Computed values

GGA-PBEsol gives Na2S3SeSnZr (No. 6) a transverse wave speed c_T in a polycrystalline solid of 2.644 km s⁻¹ and a θ_D^el of 310.5 K.
PET-OMAD-S (machine-learned potential) predicts that Ag5Ca3La3Mg (No. 44) has a transverse wave speed c_T in a polycrystalline solid of 1.760 km s⁻¹ and a θ_D^el of 197.2 K.
GGA-PBEsol predicts that Ga2SrTbZn2 (No. 164) has a transverse wave speed c_T in a polycrystalline solid of 2.470 km s⁻¹ and a θ_D^el of 291.6 K.
GGA-PBEsol gives SSb2SeTe2 (No. 2) a transverse wave speed c_T in a polycrystalline solid of 1.403 km s⁻¹ and a θ_D^el of 152.2 K.